Calculations on trigonal tin silicide SnSi₅ (112̄0) (#156) (6.0 Å film, hydrogen-capped) with r2SCAN yield an excess energy per unit surface area vs. the bulk and free H₂ molecules of 0.089 J/m^2. With MACE-MPA-0 (machine-learned potential), we obtain for Sc2BiO4Br (P4/mmm) a mean atomic volume of 18.6 Å3/atom. Calculations on lead incorporated on the aluminum sublattice in rock-salt AlN (1 in 27) with PBE yield a calculated widest DOS gap near the Fermi level EF of 2.085 eV and a calculated gap between the highest occupied and lowest unoccupied levels of 0.000 eV. As measured, undoped AlN (2H, P63mc) has a band gap of 6.2 eV (direct). Calculations on monoclinic hafnium titanium oxide HfTiO₄ (001) (#12) (12.9 Å film) with HSE06 yield an ionisation energy of 7.77 eV. With PBE, we obtain for cadmium incorporated on the indium sublattice in chalcopyrite InAgSe₂ (#122) (1 in 8) a lattice parameter a of 6.167 angstrom, a lattice parameter c of 12.03 angstrom, a mean dopant-site bond length (CN = 4) of 2.665 angstrom and a ΔV_atom/V_atom of -0.563 %. Calculations on orthorhombic lead zirconium titanium oxide Pb₂ZrTiO₆ (010) (#38) (12.0 Å film) with LDA yield a calculated direct band gap of 2.464 eV. Calculations on orthorhombic iron nickel boride FeNiB (110) (#69) (5.3 Å film) with LDA yield a workfunction of 4.64 eV. Calculations on the (11-20) surface of CuPt-ordered GaAlAs2 (R3m) (10.0 Å film) with PW91 yield an E_vac − E_CBM of 4.27 eV. Calculations on the (11-20) surface of CdZnTe2 (P3m1) (8.8 Å film) with r2SCAN yield an ionisation energy of 5.64 eV. Calculations on hexagonal indium gallium phosphide InGa₂P₃ (101̄0) (#186) (6.8 Å film) with PBEsol yield an E_vac − E_CBM of 4.01 eV. Calculations on monoclinic Ni-Cu compound Ni₂Cu₃ (001) (#12) (8.0 Å film) with EAM (force field) yield a surface energy of 2.07 J/m^2. Calculations on an isolated sheet of Bi₃ScS₂Se₂Te₂ with PBEsol (remark: doubtful) yield an ionisation energy of 6.03 eV. Calculations on monoclinic Ga₄Se₃S (#8) with LDA yield a formation energy per atom of -0.59 eV/atom. Calculations on rhombohedral Sn₄GeSeTe₄ (112̄0) (#160) (4.3 Å film) with PBEsol yield a surface energy of 0.26 J/m^2. Calculations on an isolated sheet of rhombohedral BiSbSe₂Te (#160) (1 layer) with PET-OMat-S+D3(BJ) (machine-learned potential) yield an energy of cleavage of 0.37 J/m^2. With PBEsol, we obtain for a neutral molybdenum monovacancy in orthorhombic niobium molybdenum nitride Nb₃MoN₄ (#25) (32-atom cell) a near-Fermi-level density of states (DOS, window half-width ≈ 0.4 eV) of 0.222 states/eV per atom.